Calculated properties

Q: What does r²SCAN+rVV10 shifted to the HSE06 gap give for Cu2HgI3Br in No. 8?
A: The refractive index for 589 nm light polarised at an angle of 26° to the a-axis is 2.53, the n at 589 nm along the indicatrix axis 59° from the crystallographic c axis is 2.74 and the refractive index at 589 nm for light polarized along b is 2.79.

Task: estimate the r²SCAN+rVV10 result for PHF4 in No. 14.
Answer: hole mass 9° off the a-axis 1.9 mₑ, hole effective mass along the b axis 2.6 mₑ and hole effective mass m_h* at 9° from the (001) normal 23 mₑ

Task: estimate the DFT-r2SCAN result for TiTaNbMo intermetallic in No. 44.
Answer: average partial charge on titanium by Bader partitioning 1.01 e, average partial charge on tantalum by Bader partitioning -0.03 e, average partial charge on niobium by Bader partitioning -0.01 e and average partial charge on molybdenum by Bader partitioning -0.97 e

Q: What does r²SCAN+rVV10 give for potassium neodymium dysprosium selenide (K3NdDy2Se6) in No. 12?
A: The cell volume per atom is 29 Å^3/atom.

Q: What does DFT-r2SCAN give for barium europium palladium oxide (Ba4EuPd3O12) in No. 12?
A: The electronic density of states at the Fermi level N(E_F) is 0.15 per eV per atom.

Task: estimate the DFT-r2SCAN result for Rb3Ca(AsO4)2 in No. 12.
Answer: effective DOS N_v (T = 300 K) 3.5e+20 cm⁻³, spacing between the uppermost valence band and the next one of like spin 0.01 eV and energy distance to the opposite-spin VBM 0.02 eV

Q: What does r²SCAN+rVV10 give for C12H9BBr6MoN4O2 in No. 2?
A: The average partial charge on bromine by Bader partitioning is 0.04 e.

Q: What does DFT-r2SCAN give for scandium tin oxide (Sc3SnO) in No. 127?
A: The ratio of absorption cross-section to particle volume for a small sphere suspended in water at wavelengths of 400 to 700 nm is 17 μm²/μm³ and the ratio of absorption cross-section to particle volume for a small sphere suspended in water at wavelengths of 700 to 1350 nm is 8.0 μm²/μm³.

Q: What does r²SCAN+U give for Ca2CoRhO6 in P-1?
A: The B/G ratio is 2.68, the longitudinal wave velocity is 7.10 km s⁻¹, the transverse speed of sound is 3.54 km s⁻¹, the mean sound speed is 3.97 km s⁻¹, the Debye temperature T_D is 528 K and the κ_min is 1.6 W m-1 K-1.

Q: What does r²SCAN+U give for Ba3Fe2O7 in I4/mmm?
A: The nearest-neighbour Fe–O distance is 1.92 Å and the nearest-neighbour Ba–O distance is 2.72 Å.

Task: estimate the DFT-r2SCAN result for Nb3Fe2 intermetallic in No. 123.
Answer: reflectivity at 450 nm 55 %, reflectivity at 550 nm 56 %, reflectivity at 633 nm 57 % and reflectivity at 650 nm 58 %

Task: estimate the DFT-r2SCAN result for Rh6IrPt5 in Immm.
Answer: real part of the dielectric function at 633 nm -31 and optical dielectric constant (imaginary part, 633 nm) 28

Task: estimate the DFT-r2SCAN result for Y4Ni3Cu intermetallic in No. 25.
Answer: width of the hyperbolic region 0.00 eV and avg. Im ε_inter for λ from 800 to 2500 nm 36

Task: estimate the DFT-r2SCAN result for ScRuZn in Imma.
Answer: saturation magnetization 0.10 T and degree of spin polarisation at the Fermi energy 7 %

Q: What does DFT-r2SCAN give for Ag3RhCl2F6 in No. 12?
A: The T_C is 51 K, the magnetic ordering temperature in the mean-field approximation is 66 K, the Curie–Weiss temperature is 66 K and the magnon band width is 39 meV.

Q: What does DFT-r2SCAN give for CoNi2Pd6 intermetallic in No. 69?
A: The magnetic moment is 0.7 μ_B/atom.

Q: What does r²SCAN+rVV10 give for C28H32N2Si2 in P-1?
A: The ΔE_hull is 214 meV per atom, the energy of cohesion is 4.87 eV/atom and the density is 1.21 g/cm3.

Q: What does r²SCAN+rVV10 shifted to the HSE06 gap give for TaAsPCl13 in Cmc21?
A: The photon energy at which the direct absorption coefficient reaches 1 μm⁻¹ is 4.00 eV, the calculated optical absorption onset relative to E_g is 0.04 eV, the photon energy at which the direct absorption coefficient reaches 10 μm⁻¹ is 4.17 eV, the optical absorption coefficient for vertical transitions at a wavelength of 589 nm is 0.00 per μm and the η_max of an ideal 0.5 μm thick solar cell (direct transitions only) is 0.0 %.

Q: What does r²SCAN+rVV10 give for Rb2U2PuTe6 in C2/m?
A: The spacing between the uppermost valence band and the next one of like spin is 0.11 eV.

Task: estimate the r²SCAN+rVV10 result for C10H14CuN2O7S2 in P-1.
Answer: mean N Bader volume 12.4 Å3, mean H Bader volume 3.9 Å3, mean Cu Bader volume 11.1 Å3, mean C Bader volume 10.2 Å3, mean O Bader volume 16.8 Å3 and mean S Bader volume 14.8 Å3

Q: What does r²SCAN+rVV10 give for C14H15N5S2 in P-1?
A: The cell volume per atom is 10 Å^3/atom.

Task: estimate the r²SCAN+U result for Cs2V2O5 in C2/m.
Answer: V_zz at the Cs nucleus 9.03 ×10²¹ V/m², Cs-site field-gradient asymmetry parameter 0.63, magnitude of the Cs quadrupole coupling constant 0.749 MHz, highest nuclear quadrupole resonance frequency of cesium 0.154 MHz, V_zz at the V nucleus 8.67 ×10²¹ V/m² and V-site field-gradient asymmetry parameter 0.62

Q: What does DFT-r2SCAN give for nickel manganese sulfide (NiMnS3) in No. 148?
A: The saturation magnetization is 0.15 T and the degree of spin polarisation at the Fermi energy is 10 %.

Task: estimate the DFT-r2SCAN result for Cu2CdGeTe2S2 in No. 42.
Answer: V_zz at the Cu nucleus 1.85 ×10²¹ V/m², Cu-site field-gradient asymmetry parameter 0.42, magnitude of the Cu quadrupole coupling constant 9.84 MHz, highest nuclear quadrupole resonance frequency of copper 5.06 MHz, V_zz at the Cd nucleus 4.18 ×10²¹ V/m² and Cd-site field-gradient asymmetry parameter 0.22